Computed values

DFT (r2SCAN) run on Ag solute atom in the [001]-tilt Σ5 (210) symmetric grain boundary of bcc W, most stable site, one solute atom per 0.90 nm² finished: minimum Ag-W distance from the solute = 2.90 Å, QTAIM charge of the Ag solute = -0.39 e, Ag solute Voronoi volume = 19.4 Å3